Computed values

aqueous [Si(C4H3O6)(OH)3]²⁻, trigonal bipyramidal, singlet, ligand bound by 1 alcohol O and 1 carboxyl O, protonated at alcohol O; ligand, in any protonation state: L-tartrate by B3LYP-D4/C-PCM with 12 explicit outer waters -> mean bond length from Si to the ligand's alcohol O 1.690 Å, mean bond length from Si to the ligand's carboxyl O 1.899 Å, mean bond length from Si to hydroxide 1.689 Å, number of hydrogen bonds donated to the outer waters 3, number of hydrogen bonds accepted from the outer waters 11